| crystal | symmetry | functional | remark | result |
|---|---|---|---|---|
| Na2Al2Ti2O7 | P1, triclinic | r2SCAN+U | - | volume 11.6 Å³/atom |
| Li2CrF6 | P42/mnm, tetragonal | r2SCAN+U | the magnetic order is undecided | net moment 0.22 μB/atom |
| ThPt5Ga | R-3m, rhombohedral | r2SCAN | - | volume 17.8 Å³/atom |
| BeTiN2 | I-42d, tetragonal | r2SCANh | - | net moment 0.00 μB/atom |